At the revPBE level, the (101̄0) IrCuAl₂ surface (space group P6₃mc, hexagonal) (10.8 Å film) (remark: doubtful: it includes the strain energy of another functional's geometry) shows a γ_surf of 1.92 J m-2.

According to PET-OMat-S (machine-learned potential), a neutral vacancy on the hafnium sublattice in TiHfCN (space group R3m, rhombohedral) (28-atom cell, from the pure elements) has an E_f of 5.19 eV.

According to GGA-PBE, the (112̄0) MnCu surface (space group R3̄m, rhombohedral) (7.7 Å film) (remark: not the ground state) has a work function of 3.90 eV.

According to LDA, the (110) InLiO surface (space group P4/mmm, tetragonal) (6.2 Å film) has an electronic DOS in a window of about ±0.2 eV centered on the Fermi energy of 0.172 states/eV per atom.

In experiments on AlSb (cubic, F-43m), the formation enthalpy is -50.2 kJ/mol (298 K). At the PBE+D3(BJ) level, AlSb (space group R3̄m, rhombohedral) shows an E_form of 0.19 eV per atom.

According to r²SCAN, a neutral vacancy on the nitrogen sublattice (site 5 of 8) in ordered Ge₀.₅Si₂.₅N₄ (space group Pm, monoclinic) (28-atom cell) has an average nearest-neighbor outward relaxation at the defect site of -0.128 angstrom and a maximum host-atom displacement Δr_max of 0.368 angstrom.

At the PBE+D3(BJ) level, the (100) monoclinic Li₂SO₄ surface (8.1 Å film) shows a γ_surf of 0.49 J m-2.

At the r²SCAN level, the (110) NiCuO₄ surface (space group Imma, orthorhombic) (4.0 Å film) shows a work function of 6.81 eV.

According to GGA-PBE, the (010) ordered In₀.₆Al₀.₄P₀.₆As₀.₄ surface (space group Cm, monoclinic) (6.1 Å film) has an EA of 4.64 eV.

At the HSE06@PBE level, ordered RbCd₀.₅Hg₀.₅F₃ (space group Fm3̄m, cubic) shows a theoretical electronic band gap of 3.57 eV.

Experimentally, bulk ZnSe (wurtzite, P63mc) has a band gap of 2.8 eV (0 K, direct). At the HSE06@PBE level, the (11-20) surface of wurtzite ZnSe (space group P63mc) (8.0 Å film) shows a theoretical electronic band gap of 3.19 eV.

According to GGA-PBE, the (010) ordered Sb₂Se₁.₅Te₁.₅ surface (space group C2/m, monoclinic) (8.3 Å film) has a γ_surf of 0.18 J m-2.